Calculated properties

Ba$_{2}$Sr$_{2}$Ca$_{3}$ (space group R$\bar{3}$m, no. 166) | GGA-PBEsol | density of states within about 0.4 eV of the Fermi energy 1.406 states/eV per atom
CuIn$_{2}$ (space group I4$_{1}$/acd, no. 142), neutral $\mathrm{V_{In}}$ defect (11-fold site), 24-atom cell, Cu-rich | r²SCAN | defect formation energy 0.97 eV
Mg$_{2}$Au$_{3}$Ag$_{3}$ (space group Immm, no. 71), $\mathrm{Ni_{Au}}$ defect (14-fold site), 1 in 12 | DFT-LDA (remark: doubtful: it includes the strain energy of another functional's geometry) | energy of substitution 1.06 eV
CaZnP (space group C2/m, no. 12) | N12 | formation energy from the elements -0.68 eV per atom
TiTa$_{5}$Pt$_{2}$ (space group P$\bar{4}$m2, no. 115) | DFT-LDA | volume 16.3 Å^3/atom
NaTl2CrCl6 (space group P-3m1), (11-20) surface, 10.3 Å film | r2SCAN+rVV10 (remark: doubtful: it includes the strain energy of another functional's geometry) | E$_{surf}$ 0.19 J m-2
Ba$_{12}$AlZn$_{2}$ (space group I4/m, no. 87) | r2SCAN+SOC (remark: doubtful: it includes the strain energy of another functional's geometry) | mixing enthalpy with respect to I4/m Ba$_{4}$Al and I4/m Ba$_{4}$Zn -2.031 meV per atom
PdNi$_{7}$ (space group R$\bar{3}$m, no. 166), $\mathrm{Cu_{Ni}}$ defect (site 3 of 4), 3.57% Cu | GGA-PBEsol | lattice constant a 2.515 angstrom | c-axis length 48.48 angstrom | ⟨d⟩ from the doped site to its 12 NNs 2.486 angstrom | ΔV$_{atom}$/V$_{atom}$ 0.246 %
CaSi$_{3}$ (space group I4/mmm, no. 139), $\mathrm{Bi_{Si}}$ defect (site 2 of 2), 1 in 48 | DFT-LDA (remark: doubtful: it includes the strain energy of another functional's geometry) | energy of substitution 0.88 eV
Mn$_{2}$Co$_{4}$SiGe (space group P4/mmm, no. 123) | r²SCAN | net magnetization 1.25 μ_B/atom
Au$_{2}$Ag$_{6}$Sb (space group Immm, no. 71), (010) slab, 13.0 Å film | HSE (remark: doubtful: it includes the strain energy of another functional's geometry) | E$_{surf}$ 0.84 J m-2
Cd$_{3}$HgS$_{3}$Te (space group Pmm2, no. 25) | GGA-PBEsol | bulk modulus B$_{0}$ 55 GPa
K$_{3}$Na$_{3}$Bi$_{2}$ (space group P3m1, no. 156), (11$\bar{2}$0) slab, 14.1 Å film | HSE | calculated bandgap 0.37 eV
Bi$_{2}$In$_{3}$SbTe$_{9}$ (space group Cm, no. 8) | DFT-LDA (remark: doubtful: it includes the strain energy of another functional's geometry) | formation energy from the elements -0.21 eV per atom
Ga6PSb5 (space group P3m1), neutral Sb interstitial, 36-atom cell, from the pure elements | HSE (remark: doubtful: it includes the strain energy of another functional's geometry) | defect formation energy 1.82 eV
MgScNi (space group P4/mmm), (110) surface, 9.0 Å film | GGA-PBEsol | E$_{surf}$ 1.25 J m-2